Simulation summary

crystal  symmetry  functional  remark  formation energy [eV per atom]  lab value
Hf2OF5  Immm  r²SCAN  doubtful: two programs disagree under PBEsol  -3.8  -
ordered Cs1.5Na1.5Bi  P3m1  HSE06  -  -0.4  -
spinel Fe2TiO4  Fd-3m  PBEsol  -  -1.9  formation enthalpy = -1515 kJ/mol (298 K)
NiCuIn2  P-6m2  BEEF-vdW  -  0.1  -
Al1 Au2  P6_3/mmc  LDA  doubtful: it includes the strain energy of another functional's geometry  -0.3  Al1 Au2 (phase not stated): formation enthalpy = -25 kcal/mol (298 K)
As5SbS4Te5  P3m1  rev-vdW-DF2  -  -0.1  -
Mg2 Pt9 Sc1  R-3m  MS1  doubtful: it includes the strain energy of another functional's geometry  -0.6  -
Al1 Cd1 Cu1 Se3  Cm  HSE06  -  -0.8  -
Cl1 Cu3 I2  Imm2  HSE06  doubtful: it includes the strain energy of another functional's geometry  -0.5  -
As2 Cu1 Hg1 Lu1  P3m1  PBEsol+D3  doubtful: it includes the strain energy of another functional's geometry  -0.5  -
Au1 Sr4 Zn3  Pmm2  LDA  doubtful: it includes the strain energy of another functional's geometry  -0.3  -
C1 Si7 Sn8  R3m  PBEsol  -  0.3  -